crystal	space group	case	functional	atomic volume [A^3/atom]
potassium indium zirconium oxide KInZr₂O₆	P4/mmm, tetragonal	at 5 GPa	DFT (r2SCAN)	13.4